First-principles data

* YHOSe (P21/m), (010) surface, 9.9 Å film: r²SCAN+D3(BJ) electron affinity 2.17 eV
* orthorhombic Mg<sub>2</sub>ZnS<sub>2</sub>Se (110) (#36), 18.0 Å thick layer: HSE06 electron affinity 3.12 eV